First-principles data

HSE06 hybrid DFT run on monoclinic hafnium dioxide, Li interstitial defect (Li_i), net spin 1 μB at charge 0 and 0 μB at charge -1 (remark: one charge is never the lowest (negative U)) finished: mass-weighted displacement ΔQ between the charge states (0/-1) = 2.52 amu^½ Å, largest displacement of an atom between the charge states (0/-1) = 0.13 Å
r2SCAN meta-GGA run on diamond cubic elemental silicon, defect pair of a substitutional Se impurity and a substitutional Se impurity (Se_Si–Se_Si), net spin 0 μB at charge +2 and 1 μB at charge +1 finished: mass-weighted displacement ΔQ between the charge states (+2/+1) = 0.59 amu^½ Å, largest displacement of an atom between the charge states (+2/+1) = 0.03 Å
DD-r2SCAN run on α-quartz silicon dioxide (space group P3_221), Si-site Nb (Nb_Si), net spin 1 μB at charge 0 and 2 μB at charge -1 finished: mass-weighted displacement ΔQ between the charge states (0/-1) = 2.78 amu^½ Å, largest displacement of an atom between the charge states (0/-1) = 0.29 Å
HSE06 hybrid DFT run on beta-trisilicon tetranitride (space group P6_3/m), defect pair of a H interstitial defect and Si-site C (H_i–C_Si), net spin 1 μB at charge 0 and 0 μB at charge -1, in a metastable form at charge 0 (remark: it has rearranged away from the named sites; one charge is never the lowest (negative U)) finished: mass-weighted displacement ΔQ between the charge states (0/-1) = 1.04 amu^½ Å, largest displacement of an atom between the charge states (0/-1) = 0.11 Å
HSE06 hybrid DFT run on 4H-carborundum (space group P6_3mc), C-site Se (Se_C), on the hexagonal site of C, net spin 1 μB at charge +1 and 0 μB at charge 0 finished: mass-weighted displacement ΔQ between the charge states (+1/0) = 1.15 amu^½ Å, largest displacement of an atom between the charge states (+1/0) = 0.16 Å